Al8NbY3 (R3m) by r2SCAN -> interband ε2 (3 eV) 19, interband ε2 (5 eV) 10